First-principles data

1. hexagonal Al3CuNi2Zr3 [P-62m]: r2SCAN meta-GGA formation enthalpy -0.59 eV/atom
2. CsLiAc2Se4 [Cmcm]: r2SCAN+rVV10 formation enthalpy -2.06 eV/atom
3. Rh2InGa [P4/mmm]: r2SCAN meta-GGA formation enthalpy -0.62 eV/atom
4. Nb3Mn3Ge2Si [P-62m]: r2SCAN meta-GGA formation enthalpy -0.49 eV/atom
5. rhombohedral AlCeCO [R-3m]: r2SCAN meta-GGA formation enthalpy -1.66 eV/atom
6. hexagonal In5NiLa3 [P-62m]: r2SCAN meta-GGA formation enthalpy -0.62 eV/atom
7. orthorhombic Np2RbCl7 [Cmmm]: r2SCAN+rVV10 formation enthalpy -2.41 eV/atom
8. triclinic C16H24N6O6S2 [P-1]: r2SCAN+rVV10 formation enthalpy -0.36 eV/atom
9. rhombohedral Fe8VY3 [R3m]: r2SCAN meta-GGA formation enthalpy 0.02 eV/atom
10. RaRu2O6 [P-31m]: r2SCAN meta-GGA formation enthalpy -1.64 eV/atom
11. hexagonal K3SiNO3F6 [P63/mmc]: r2SCAN meta-GGA formation enthalpy -2.58 eV/atom
12. Na4BaBr6 [Cmcm]: r2SCAN+rVV10 formation enthalpy -1.99 eV/atom
13. Y3ScIn4 [P4/mmm]: r2SCAN meta-GGA formation enthalpy -0.58 eV/atom
14. monoclinic TmO2H: r2SCAN meta-GGA formation enthalpy -2.95 eV/atom
15. InPuVCl6 [P-31c]: r2SCAN+U+rVV10 formation enthalpy -1.77 eV/atom
16. PdBi4 [P4/nbm]: r2SCAN+rVV10 formation enthalpy -0.08 eV/atom
17. tetragonal Al4Ga3CuSr2 [P-4m2]: r2SCAN meta-GGA formation enthalpy -0.38 eV/atom
18. cubic AuPdZrSc [F-43m]: r2SCAN meta-GGA formation enthalpy -0.69 eV/atom
19. tetragonal VTl2Cl5F [I4mm]: r2SCAN+U+rVV10 formation enthalpy -1.51 eV/atom
20. tetragonal Co2CeAs2 [I4/mmm]: r2SCAN meta-GGA formation enthalpy -0.74 eV/atom
21. AuSbPo [C2/c]: r2SCAN+rVV10 formation enthalpy -0.06 eV/atom
22. monoclinic Ti4HfTe8 [C2]: r2SCAN+rVV10 formation enthalpy -0.82 eV/atom
23. monoclinic Ga3V4Nb2N3 [C2/c]: r2SCAN meta-GGA formation enthalpy -0.84 eV/atom
24. Tl2HgCl2 [Cmcm]: r2SCAN+rVV10 formation enthalpy -0.91 eV/atom